DFT results

Q: What does r2SCAN+rVV10 give for an isolated slab with 8 metal-atom layers built from bulk ferroelectric Pca21 ZrO2 in the (011) orientation (polar c axis, 1×2 supercell, 1 F⁻ adsorbed on the positive surface and as many O replaced by F on the negative surface per 76 Å² cell) (remark: not checked against measurements; it may have no barrier to the lower form; only metastable)?
A: The interlayer spacing between cation layers 1 and 2 (numbered from the positively polarized surface) is 1.299 Å and the interlayer spacing between cation layers 2 and 3 (numbered from the positively polarized surface) is 2.152 Å.

Q: What does r2SCAN+rVV10 give for a vacuum-separated Hf0.5Zr0.5O2 (100) slab containing 8 cation planes and constructed from the tetragonal structure (space group P42/nmc) (indices based on a 3.6 × 3.6 × 5.2 Å unit cell, layered Hf/Zr ordering, 3 adsorbed HF per face, 37 Å² surface cell) (remark: not checked against measurements; it may have no barrier to the lower form; sensitive to the arrangement of H; only metastable)?
A: The interplanar spacing of cation planes 1 and 2, indexed from the surface with the higher vacuum energy level is 1.736 Å, the interplanar spacing of cation planes 2 and 3, indexed from the surface with the higher vacuum energy level is 1.815 Å, the interplanar spacing of cation planes 3 and 4, indexed from the surface with the higher vacuum energy level is 1.756 Å, the interplanar spacing of cation planes 4 and 5, indexed from the surface with the higher vacuum energy level is 1.834 Å, the interplanar spacing of cation planes 5 and 6, indexed from the surface with the higher vacuum energy level is 1.796 Å and the interplanar spacing of cation planes 6 and 7, indexed from the surface with the higher vacuum energy level is 1.848 Å.